First-principles data

scheelite-type CaWO₄(001) on an orthorhombic Ca₃VN₃(100) substrate | r²SCAN+rVV10 with HSE06 band edges | valence band lineup (film measured from the substrate): -4.68 eV | conduction band lineup (film measured from the substrate): -1.01 eV
cubic InAs(110) on an orthorhombic MoO₃(100) substrate, lattice match 2 | r²SCAN+rVV10 with HSE06 band edges | valence band lineup (film measured from the substrate): 1.99 eV | conduction band lineup (film measured from the substrate): -0.923 eV
orthorhombic InS(010) on a rhombohedral Sr₂NI(10-14) substrate | r²SCAN+rVV10 with HSE06 band edges | valence band lineup (film measured from the substrate): 0.472 eV | conduction band lineup (film measured from the substrate): -0.440 eV
tetragonal Cu₂CdSiTe₄(001) covered by hexagonal WC(10-10) | r²SCAN+rVV10 | shortest interfacial contact distance: 2.09 Å | interface dipole potential step ΔV: 0.809 eV
Zr₅Ge₃ (space group P6₃/mcm) | DFT (r2SCAN) | calculated density: 7.04 g/cm3 | signed distance to the hull of all other phases (positive above): -13 meV atom⁻¹ | cohesive energy of the solid: 5.88 eV/atom | density of states at the Fermi level: 0.42 per eV per atom; vs experiment: density = 7.29 g/cm³ (Mn5Si3 type, x-ray density)
interface of ZnO with Mg₀.₃₇₅Cd₀.₂₅Zn₀.₃₇₅O, strained to ZnO (10−10) | HSE06+SOC | conduction band lineup (second layer measured from the first layer): -0.115 eV | calculated energy gap of the first layer: 2.47 eV | calculated energy gap of the second layer: 2.71 eV
orthorhombic AlGaN₂(010) [wurtzite (10-10)] on a cubic MgS(100) substrate, lattice match 2 | r²SCAN+rVV10 with HSE06 band edges | valence band lineup (film measured from the substrate): -0.425 eV | conduction band lineup (film measured from the substrate): 0.129 eV
GaSe monolayer supported on NbN(100) | r²SCAN+rVV10 with HSE06 band edges (remark: this method failed a lab check: a barrier's change between two contacts, against spectra) | n-type barrier height: 0.320 eV | p-type barrier height: 2.67 eV